Calculated properties

According to DFT (PBEsol), elemental rhodium in No. 225 has a density of states within about 0.2 eV of the Fermi level of 1.312 states/eV per atom and a mean Fermi velocity of 6.108 10⁵ m/s.

At the MACE-MPA-0 (machine-learned potential) level, Ta2NbN3 in No. 44 shows a formation energy of -1.02 eV/atom.

According to PET-OMAD-S (machine-learned potential), Na2Cd3SeS3 in No. 160 has a volume of 25.3 Å³/atom.

At the PBE0 level, Mg2Zn2Br3Cl5 in No. 1 shows a computed band gap of 5.80 eV.